Task: estimate the r2SCAN result for the neutral Zr_{Ta} defect in Ta2ZrHfGe2 in I4mm, No. 107 (30-atom cell, chemical potentials of the pure elements).
Answer: formation energy 0.15 eV

Task: estimate the N12 result for Hg3Zn5Mg2S6Se4 in C2, No. 5 (remark: doubtful: it includes the strain energy of another functional's geometry).
Answer: ΔH_mix relative to MgZn4S3Se2 (I-4m2) and MgHg4S3Se2 (I-4m2) 2.720 meV atom⁻¹

Task: estimate the HSE06 result for SnPd5(110) surface in Cmme, No. 67 (9.1 Å thick film).
Answer: computed E_g 0.00 eV

Task: estimate the MACE-MPA-0 (machine-learned potential) result for Ni4Cu4Ru in I4/mmm, No. 139.
Answer: ΔE_f 0.13 eV/atom

Task: estimate the HSE06 result for Ti3Ca2O8 in C2/m, No. 12.
Answer: smallest interatomic separation 1.887 Å

Q: What does r2SCAN-L give for the neutral Sr_{Te} defect in Ga2SrSe2Te2 in Cccm, No. 66 (28-atom cell, chemical potentials of the pure elements) (remark: doubtful: it includes the strain energy of another functional's geometry)?
A: The formation energy is 0.93 eV.

Q: What does HSE06 give for HfMg2O4(110) surface in C2/m, No. 12 (12.6 Å thick film)?
A: The average nearest-neighbor distance is 1.936 Å, the vertical distance between the film's topmost and bottommost nuclei is 11.95 Å and the smallest interatomic separation is 1.831 Å.

Q: What does PBEsol give for the S_{O} defect in CoUBa2O6 in Fm-3m, No. 225 (site fraction 1/24)?
A: The average bond length at the dopant site (2 nearest neighbors) is 2.304 Å and the change in cell volume per atom is 1.827 %.

Q: What does PBEsol give for Al4N3P in P3m1, No. 156 (remark: without LO-TO splitting)?
A: The ω_max(Γ) is 746 cm^-1.

Q: What does MACE-MPA-0 (machine-learned potential) give for SnV7 in I4/mmm, No. 139 (remark: without LO-TO splitting)?
A: The ω_max(Γ) is 257 cm^-1.

Q: What does PBEsol give for Cr2FeSe4(010) surface in C2/m, No. 12 (9.0 Å thick film)?
A: The net magnetic moment μ is 0.98 μB per atom.

Task: estimate the PET-OMat-S (machine-learned potential) result for Zr4NiCu in P4/mcc.
Answer: elastic tensor component C11 142.1 GPa, elastic tensor component C12 109.2 GPa, elastic tensor component C13 82.86 GPa, elastic tensor component C33 152.7 GPa and elastic tensor component C44 31.05 GPa

Task: estimate the HSE06 result for the (110) surface of ScTi4Rh5 in P4/mmm (8.4 Å film).
Answer: computed E_g 0.00 eV

Q: What does BEEF-vdW give for a free-standing 2D crystal of LuH2Br in R-3m, No. 166 (1L)?
A: The ΔE_f is -1.02 eV/atom.

Q: What does WC give for the (110) surface of Ga2PBi in I-42d (10.4 Å film)?
A: The computed direct band gap is 0.613 eV.

Task: estimate the r2SCAN result for PtMg2SrGe in I4mm, No. 107.
Answer: density of states within about 0.2 eV of the Fermi energy 0.392 states/eV per atom

Task: estimate the HSE06 result for a (001) film of BaNiGe (about 8 Å thick (on the ordered crystal's own axes)).
Answer: E_vac − E_F 4.01 eV

Q: What does HSE03 give for La6P5S(010) surface in C2/m, No. 12 (12.6 Å thick film)?
A: The computed E_g is 0.00 eV.

Q: What does HSE06 give for the neutral V_{I} defect (next to 2 Ag) in AgBaI3 in C2/m, No. 12 (simulation box of 30 atoms) (remark: doubtful)?
A: The total magnetization of the cell is 1 μ_B.

Task: estimate the PET-OMat-S (machine-learned potential) result for Mo2WTa(010) surface in Immm, No. 71 (9.0 Å thick film).
Answer: surface formation energy 2.86 J m-2

Task: estimate the PBEsol result for Pb substituting for Ag in AgGaTe2 in P-4m2 (1 in 8).
Answer: energy of substitution 0.82 eV

Task: estimate the HSE06 result for the (100) surface of TaNi5 in Cmmm (9.0 Å film).
Answer: E_vac − E_F 4.55 eV

Q: What does PBEsol give for the Cr_{In} defect in InCuTe2 in I-42d, No. 122 (site fraction 1/8)?
A: The total magnetization of the cell is 2.998 μ_B and the largest on-site spin moment is 3.295 μ_B.

Q: What does SCAN give for B2 AlPt?
A: The atomic volume is 13.9 Å³/atom.

Task: estimate the PBEsol result for the Br_{Se} defect (3-fold site) in a sheet of As2Se3 (site fraction 1/27) (remark: doubtful).
Answer: energy of substitution -0.07 eV

Task: estimate the PBEsol result for Al4Cu5Co(010) surface in C2/m, No. 12 (4.0 Å thick film).
Answer: surface formation energy 1.57 J m-2

Task: estimate the HSE06 result for CrZrHf2N4 in Pmmm, No. 47.
Answer: K_0 250 GPa

Task: estimate the r2SCAN result for the neutral V_{Al} defect in AlCu3Te4 in I-42m, No. 121 (32-atom cell, chemical potentials of the pure elements).
Answer: formation energy 2.76 eV

Task: estimate the PBEsol result for Hf substituting for Sc (site 1 of 4) in Sc4In3AlN8 in R3m (25% Hf) (remark: doubtful).
Answer: computed largest E_g near the Fermi energy 0.836 eV

Q: What does HSE06 give for a neutral K interstitial in KFeMo2O8 in P-3m1 (36-atom cell, from the pure elements) (remark: doubtful: it includes the strain energy of another functional's geometry)?
A: The formation energy is -1.67 eV.

Q: What does rVV10 give for MgCaP2Se6 in R3, No. 146?
A: The electron effective mass is 0.75 m_0.

Task: estimate the r2SCAN result for the neutral V_{P} defect (site 6 of 8) in AlGa6InP8 in P1, No. 1 (simulation box of 32 atoms).
Answer: average nearest-neighbor outward relaxation at the defect site -0.192 Å and maximum atomic displacement in the host lattice 0.662 Å